Computed values

Task: estimate the RPBE//rev-vdW-DF2 result for the reaction N2H4* → 2 NH2* on Ir(111) precovered with 2.5 Me-amd per nm² (1.61 nm² cell, Me-amd: N,N'-dimethylacetamidinate).
Answer: forward activation barrier from the adsorbed reactant 0.63 eV and E_a,rev (from separately adsorbed products) 1.71 eV

Q: What does r2SCAN+rVV10 give for one N2 molecule in Na₂Si₂O₅ glass (at one cell's bottleneck, in a ring of 3 Na, 3 Si and 6 O atoms, centred 1.04 Å from the nearest atom of the undisturbed glass, closest contact N to Na 2.43 Å, at the transition state) (remark: a learned potential made the glass; bonds of the glass change; a lower path may be missing)?
A: The overall charge on the molecule by Bader partitioning is -0.10 e, the internuclear distance of the molecule's bond is 1.115 Å, the maximum host-atom displacement is 1.73 Å and the ΔE_strain of the amorphous host is 0.99 eV.